DFT results

a free-standing (110) film of 8 cation layers cut from monoclinic (P21/c) ZrO2, with 3 NH3 taken up on each face per 39 Å² cell by one-shot HSE06 on r2SCAN+rVV10 orbitals and geometries (remark: not checked against measurements; some molecules are loosely bound and turn easily; sensitive to the arrangement of H) -> change in ionisation energy from the bare film (from the bulk band edge, mean of both faces) -0.53 eV
α-cristobalite SiO2(101) with 4.9 single Si-OH groups per nm², reaction O-HfCl3* + H2O2 → O-HfCl2(OOH)* + HCl (co-reactant's ligand exchange; following O-H* + HfCl4 → O-HfCl3* + HCl; the grafted Hf is bonded to one O and one OH of the surface), lateral cell area of 1.63 nm² by transition-state theory on HSE06-D3(BJ)//r2SCAN+rVV10 (remark: r2SCAN+rVV10 missed its lab check on barriers; the products lie above the transition state) -> log10 of the rate constant of crossing the barrier in s⁻¹ (from the adsorbed state, 300 °C) 5.1, log10 of the rate constant of crossing the barrier in s⁻¹ (from the adsorbed state, 400 °C) 6.0
4H-silicon carbide [#186], oxygen–vacancy defect pair (O(i)–V(Si)), 4H polytype, charge -1, spin 1/2, on the hexagonal site of Si, about Cs symmetry, nucleus: C with 4 Si at 1.88 to 1.90 Å, 2.87 Å from the atom with the most spin by DD-PBE0 on HSE06 geometries -> isotropic ¹³C hyperfine coupling a 11.7 MHz, axial ¹³C hyperfine coupling b (A∥ = a + 2b) 2.78 MHz, net spin on the atom (in its Voronoi cell) 0.026 electrons
HfO2 [P21/c], baddeleyite structure, axes a < b < c, β = 100°, in compression along [100], other stresses relaxed by r2SCAN -> transverse strain (perpendicular to the load and to [010], at 0.8% compressive strain) 0.1 %, transverse strain (perpendicular to the load and to [010], at 2% compressive strain) 0.2 %, transverse strain (perpendicular to the load and to [010], at 4% compressive strain) 0.3 %, transverse strain (perpendicular to the load and to [010], at 6% compressive strain) 0.5 %, transverse strain (perpendicular to the load and to [010], at 8% compressive strain) 0.8 %, transverse strain (perpendicular to the load and to [010], at 10% compressive strain) 1.3 %
one Cr atom on free-standing graphene with a single C vacancy, at 6% biaxial tension by r2SCAN+rVV10 (remark: not checked against measurements; leaving the opening costs more) -> barrier to pass through the sheet from where it lands 1.08 eV
the aqueous reaction H2O + GeH(OH)(SiH3)2 → GeH(OH)2(SiH3) + SiH4, undissociated molecules at 1 mol/L in pure water, no explicit solvent by r2SCAN-D4/SMD//B3LYP-D4 (remark: checked against only a few measurements) -> Gibbs energy of reaction at 25 °C -27.5 kJ/mol
the gas-phase ion-pair formation e⁻ + Hf(NMe2)2(OiPr) → Hf(NMe2)2⁺ + OiPr⁻ + e⁻ by B2GP-PLYP-D3(BJ)//ωB97X-D3(BJ) (remark: not checked against measurements) -> thermochemical threshold energy at 0 K 9.06 eV
scandium trialuminide [#221], B bound to the Sc vacancy, B coordination: 4 Al + 1 Sc, vacancy E_f included, reference states: α-B (rhombohedral) and pure Sc by r2SCAN+rVV10 on rescaled r2SCAN geometries (remark: not checked against measurements; a site further from the vacancy may bind it more) -> solution energy (without zero-point energy) 4.09 eV
NH2/NH-terminated amorphous Si3N4 (4.3 NH2/nm², 4.3 NH/nm²), reaction [CH3O3S]* + HfCl4 → Cl* + [CH3O3S]HfCl3 at a full inhibitor layer of methanesulfonic acid (bound by MeSO3H + NH2* → CH3SO3* + NH3; 3.4 per nm²), 1.16 nm² surface unit cell, gas-phase pressure of 10 Pa by transition-state theory on HSE06-D3(BJ)//r2SCAN+rVV10 (remark: not checked against measurements; from a constrained structure, not a true saddle; its edge-sharing tetrahedra may be unusually reactive; one patch of a glass that a learned potential made; the slab has a lower form; with estimated vibrations) -> Arrhenius activation energy of the reaction from the adsorbed state (250 °C) 1.94 eV, log10 of the rate constant of the reaction from the adsorbed state in s⁻¹ (250 °C) -5.6, log10 of the reverse rate constant in s⁻¹ (250 °C) 2.7, log10 of the reaction probability per collision (250 °C) -8.5
Co [Fm-3m], free-standing 0.49 nm thick (110) film, 4 atomic layers by RPBE on rescaled PBEsol geometries -> density of states at the Fermi level 1.19 states/(eV atom)
clean TiN(100) surface, C atom (in C5H5; bonded to H and 2 C, and to Ti of the surface; one of 2 alike) of the adsorbed product of the step RuCp2 → Ru(C5H5)* + C5H5*, adsorbate coverage of 0.86 per nm² by r2SCAN on r2SCAN+rVV10 geometries (remark: the product may have lower forms) -> Bader charge of C (ground state) -0.20 e, Bader charge of C (with the core hole, counting its charge) -1.27 e, adsorbate's gain of Bader electrons with the core hole (which overstates the charge transfer) 0.57
tetragonal molybdenum monoboride by rev-vdW-DF2 -> highest phonon frequency, without LO-TO splitting 676 cm-1, zero-point energy 0.071 eV/atom, vibrational entropy at 298 K per mole of formula units 33.6 J/(mol K)